a-Ti0.50Si0.50/Si contact sample #1 with Si-site As in the film (site #9, neighbors 6 × Ti, 3 × Si) was studied in r²SCAN (unrelaxed, k points: 4), where its dopant segregation energy referenced to the bulk equals -0.5 eV and its ΔSBH for electrons equals -0.001 eV.

sample 20 of the contact of amorphous Ti0.50Si0.50 on silicon with Si replaced by S at plane 1, site 1 (4 Si neighbours) was studied in HSE06 + SOC, where its dopant segregation energy referenced to the bulk equals -1.20 eV and its ΔSBH for electrons equals -0.410 eV.

Within DFT-r2SCAN, In for Si in plane 3 (site 2, with 4 Si as neighbours) at a contact of amorphous Ti0.50Si0.50 on Si, sample 1 is found to have a volume expansion caused by the dopant of 5.67 Å³, a residual energy (dopant removed) of 6e-05 eV and an unsigned residual change in volume following dopant removal of 0.030 Å³.

Within DFT-HSE06, the O–Si(IV)–O route for oxygen transport in non-crystalline SiO2 (structure C, around site 60, 131° and 129° Si–O–Si linkages) is found to have a formation energy (reference: atom in c-Si) of 4.34 eV, a hop reaction energy (E_FS − E_IS) of 0.160 eV and a migration energy of 2.65 eV.